Within r²SCAN+U, MgMn$_{2}$TiO$_{6}$ (No. 146) is found to have a site magnetic moment (max.) of 4.06 μ_B, a magnetisation μ$_{0M}$ of 0.91 T and a lowest energy among non-FM spin configurations, referenced to FM of 1.5 meV per magnetic atom.
Rb$_{2}$FeI$_{3}$Br (No. 4) was studied in r²SCAN+U (remark: the magnetic order is undecided), where its site magnetic moment (max.) equals 3.55 μ_B, its magnetisation μ$_{0M}$ equals 0.14 T and its lowest energy among non-FM spin configurations, referenced to FM equals 0.0 meV per magnetic atom.